First-principles data

Ir(001)/Cu₂O(111) (cuprite type) by r²SCAN+rVV10 -> interface distance d_int 1.76 Å
AuZn on InP(001) by r²SCAN -> interface energy E_int 0.56 J/m2
Si(001)/NiSi(010) heterointerface with S atoms occupying Si sites, 1.69·10¹⁴ at./cm² by HSE06 (remark: a nearly equal site gives another shift; this method puts another site lower; an idealized interface; the same calculation in r2SCAN failed its lab check) -> n-type SBH 0.42 eV, Φ_Bp 0.73 eV
amorphous SiO2/largely crystalline HfO2 with an oxide layer of 50% La and 50% Na, at 10.9×10¹⁴ cations/cm² by r²SCAN (remark: a learned potential made the glass; this method failed its lab check) -> threshold voltage shift ΔV_th -1.613 V, thickness increment Δt 3.360 Å, relative energy per cation (crystalline oxide = 0) -0.791 eV
HfNi2Si2 on Si(111) by r²SCAN -> interface energy E_int 1.34 J/m2
Sb in place of Ge or Si at the interface of Si0.5Ge0.5 on Ge(001), 1.55×10¹⁴ per cm² by r²SCAN (remark: the alloy is an ordered stand-in) -> substitutional impurity energy on the germanium site in the second atomic plane of Si₀.₅Ge₀.₅, referenced to the principal interface site 0.00 eV, substitutional impurity energy on the silicon site in the second atomic plane of Si₀.₅Ge₀.₅, referenced to the principal interface site 0.07 eV, substitutional impurity energy on the silicon site in the bulk region of Si₀.₅Ge₀.₅, referenced to the principal interface site -0.02 eV, substitutional impurity energy on the germanium site in the bulk region of Si₀.₅Ge₀.₅, referenced to the principal interface site -0.07 eV
2D heterostructure WSi₂N₄/antimonene by r²SCAN+rVV10 -> binding energy E_b 14.37 meV Å⁻², vertical distance between the layers 3.671 Å, interface dipole energy -0.171 eV
La5Si3 on Si(001), with segregated Sc by r²SCAN with HSE06 band edges (remark: this method failed its lab check) -> n-SBH 0.28 eV, p-SBH 0.84 eV
film of NbSi₂(0001) on ErAs(100) by r²SCAN+rVV10 -> interface separation energy 2.05 J/m2, minimum atom–atom distance between film and substrate 2.67 Å, contact potential difference Φ(NbSi₂) − Φ(ErAs) -0.08 eV
a-Ta₀.₈Hf₀.₂O₂.₄/1L-WSe₂ stack by r²SCAN with hybrid band edges (remark: a learned potential made the glass; this method failed its lab check) -> ΔE_c (Ta₀.₈Hf₀.₂O₂.₄ relative to WSe₂) 0.631 eV, ΔE_v (hole barrier) 3.361 eV
P-3m1 La2O3(0001) on Pm-3m KZnF3(100) by r²SCAN+rVV10 with HSE06 band edges -> valence band offset ΔE_v (positive if lower in KZnF₃) 1.72 eV, conduction band offset ΔE_c (positive if lower in KZnF₃) 0.62 eV
ZrW₂(111)/PdF₄(100) interface by r²SCAN+rVV10 with HSE06 band edges (remark: this method failed a lab check: a barrier's change between two metals on one substrate) -> n-SBH 1.39 eV, p-SBH 1.57 eV
V(110)/LiCl(110) (rock salt type) by r²SCAN+rVV10 (remark: this method failed a lab check: a work of adhesion's change between two substrates) -> work of interfacial separation per unit area 0.86 J/m2, metal–substrate work of adhesion W_a (not exceeding 2σ_metal) 0.86 J/m2, contact angle θ 135 degrees
film of AgIr on a-SiO₂ by r²SCAN with HSE06 band edges (remark: a learned potential made the glass; doubtful) -> p-SBH 5.243 eV
NiP/diamond(110) Schottky junction by r²SCAN with HSE06 band edges (remark: this method failed its lab check) -> n-SBH 4.10 eV, p-SBH 1.20 eV
P63/mmc Ti2AlC(0001) on C2/c SrAl4O7(100) by r²SCAN+rVV10 (remark: this method failed a lab check: work of separation) -> interface separation energy 2.02 J/m2
film of PtGe₂(101) on AgAlSe₂(101) by r²SCAN+rVV10 (remark: this method failed a lab check: work of separation) -> interface separation energy 1.04 J/m2
film of CaF₂(110) on KAuO₂(011) by r²SCAN+rVV10 -> interface separation energy 0.54 J/m2, minimum atom–atom distance between film and substrate 2.40 Å, interface dipole potential -0.89 eV
TiN(001)/NaF(110) (rock salt type) by r²SCAN+rVV10 (remark: this method failed a lab check: a work of adhesion's change between two substrates) -> work of interfacial separation per unit area 0.70 J/m2, metal–substrate work of adhesion W_a (not exceeding 2σ_metal) 0.70 J/m2, contact angle θ 128 degrees
Lu3Si5 on Si(001), with segregated As by r²SCAN -> interface energy E_int 0.74 J/m2
Pm-3m FeRh(110) on F-43m BAs(110) by r²SCAN+rVV10 with HSE06 band edges (remark: this method failed a lab check: a barrier's change between two metals on one substrate) -> n-SBH 1.24 eV, p-SBH 0.52 eV
1L-PdSe₂ on an Al(100) electrode by r²SCAN+rVV10 (remark: the sheet didn't stay whole) -> unrelaxed work of separation W_sep 3.219 J/m2, vertical distance between the monolayer and the surface 1.784 Å, work function Φ of the contact 4.427 eV, ΔE_vac on adding the sheet 0.939 eV
Al₀.₄₃₇₅In₀.₅₆₂₅P/In₀.₂₅Ga₀.₇₅As₀.₃₇₅P₀.₆₂₅ grown on GaAs(001) by HSE06+SOC -> conduction band offset ΔE_c (positive if lower in Al0.4375In0.5625P) -0.114 eV, valence band offset ΔE_v (positive if lower in In₀.₂₅Ga₀.₇₅As₀.₃₇₅P₀.₆₂₅) -0.455 eV, theoretical band gap E_g of Al0.4375In0.5625P 2.203 eV, theoretical band gap E_g of In₀.₂₅Ga₀.₇₅As₀.₃₇₅P₀.₆₂₅ 1.634 eV
Hf₃Si₂/Si(111) Schottky junction, with segregated S by r²SCAN with HSE06 band edges (remark: this method failed its lab check) -> n-SBH 0.34 eV, p-SBH 0.78 eV